{"formula": "bismuth tantalate (BiTaO₄)", "sg": "Pnc2, orthorhombic", "xc": "r2SCAN+D3(BJ)-ATM", "calculated widest gap near the Fermi level [eV]": 3.668, "calculated gap between filled and empty levels [eV]": 3.668, "experiment": "BiTaO4 (phase not stated): band gap 2.7 eV"}
{"formula": "Na₃LuCl₆", "sg": "R3̄, rhombohedral", "case": "neutral Lu antisite on the Na site (LuNa) (site 1 of 2), 30-atom host supercell", "xc": "optPBE-vdW", "remark": "doubtful: the moment doesn't fit the electron count, so bands are partly filled on this k-mesh", "calculated widest gap near the Fermi level [eV]": 5.064, "calculated gap between filled and empty levels [eV]": 0.000}